Task: estimate the PBEsol result for Ba2TiPtO6 (No. 225).
Answer: cell volume per atom 12.7 A^3/atom

Task: estimate the AM05 result for Au2Ag (No. 139).
Answer: cell volume per atom 16.9 A^3/atom